Calculated properties

formula & symmetry & theory & result & experiment \\
\hline
Li5Mn3N6 & P31m, #157 & r²SCAN & crystallographic density Dx 3.95 g/cc; E_coh 3.86 eV/atom; DOS at the Fermi level 0.228 per eV per atom & - \\
Cs3RuO4 & Imm2 & r²SCAN+rVV10 & crystallographic density Dx 4.92 g/cc; ΔE vs. competing phases 48 meV per atom; E_coh 4.00 eV/atom & - \\
ZrCoP & Pnma & r²SCAN & crystallographic density Dx 7.27 g/cc; ΔE vs. competing phases -74 meV per atom; E_coh 5.74 eV/atom; DOS at the Fermi level 0.14 per eV per atom & - \\
chalcopyrite zinc silicon diarsenide & - & r²SCAN+rVV10 & crystallographic density Dx 4.75 g/cc; ΔE vs. competing phases -111 meV per atom; E_coh 3.42 eV/atom & density = 4.7 g/cm³ (chalcopyrite) \\
TiBr2Cl & P-1, #2 & r²SCAN+rVV10 & crystallographic density Dx 3.77 g/cc; ΔE vs. competing phases 0 meV per atom; E_coh 3.92 eV/atom & - \\
NdNiAs & P63/mmc, #194 & PBE & crystallographic density Dx 7.75 g/cc; ΔE vs. competing phases -22 meV per atom; DOS at the Fermi level 0.48 per eV per atom & - \\
CuCdFe4O8 & Cm, #8 & r²SCAN & crystallographic density Dx 5.61 g/cc; ΔE vs. competing phases 79 meV per atom; E_coh 4.73 eV/atom & - \\
HoPt4 & I4/m & r²SCAN & crystallographic density Dx 18.51 g/cc; DOS at the Fermi level 0.571 per eV per atom & - \\
B11C58N11 & Pm, #6 & r²SCAN+rVV10 & crystallographic density Dx 2.30 g/cc; ΔE vs. competing phases 29 meV per atom; E_coh 7.47 eV/atom & - \\
Sc3Co4Al & R-3m & r²SCAN & crystallographic density Dx 5.79 g/cc; ΔE vs. competing phases 53 meV per atom; E_coh 4.63 eV/atom; DOS at the Fermi level 0.37 per eV per atom & - \\
K2Fe2O(AsO4)2 & P-1, #2 & r²SCAN+U & crystallographic density Dx 3.82 g/cc & - \\
barium ditelluride (BaTe2) & Pa-3, #205 & PBE & crystallographic density Dx 4.56 g/cc; ΔE vs. competing phases 117 meV per atom; E_coh 3.33 eV/atom & - \\
Pb2SnF6 & C2/m, #12 & PBE & crystallographic density Dx 6.29 g/cc; ΔE vs. competing phases 15 meV per atom; E_coh 4.10 eV/atom & - \\
PdI3Cl & Cc, #9 & r²SCAN+rVV10 & crystallographic density Dx 5.57 g/cc; E_coh 2.27 eV/atom & - \\
cobalt sesquioxide (Co2O3) & Pbcn, #60 & r²SCAN+U & crystallographic density Dx 6.70 g/cc; ΔE vs. competing phases 93 meV per atom & Co2O3 (phase not stated): density = 5.18 g/cm³ (288 to 298 K) \\
potassium monoferrite (KFeO2) & I-42d, #122 & r²SCAN+U & crystallographic density Dx 3.35 g/cc & - \\